DFT results

| Compound | Case | Theory | Remark | Initial-state ΔBE(O 1s) vs. the O mean in the defect-free film [eV] | Initial-state O 1s core-level binding energy shift relative to the same atom in the defect-free structure [eV] |
|---|---|---|---|---|---|
| amorphous InGaZnO4 quenched at 270 K/ps | O atom (bonded to 1 In and 2 Ga; 1.98 Å from the defect) at interstitial H (charge -1; as a hydroxyl; nearest metals In at 2.6 Å, In at 2.7 Å, Ga at 2.8 Å, In at 2.8 Å and In at 3.0 Å) | r²SCAN | not checked against measurements; a learned potential made the glass; metals trap two of the electrons, and in HSE06 such forms are almost never as stable as charge +1; includes a lasting rearrangement of the glass; without the cell's charged background, about 0.2 eV higher per unit of positive charge; with the core hole its sign may differ | 0.43 | 0.14 |